[r2SCAN+SOC] Cu7Pd3 (C2/m, monoclinic), (100) slab, 19.3 Å film: WF = 4.38 eV
[r²SCAN] ZnMn2Zr3 (P4/mmm, tetragonal), (110) slab, 4.5 Å film: WF = 3.96 eV
[r²SCAN] Zn2Cu3Mg (P6_3/mmc, hexagonal), (10-10) slab, 10.8 Å film: WF = 4.27 eV
[r²SCAN] Zr2Sb (I4/mmm), (100) surface, 4.1 Å film: WF = 3.63 eV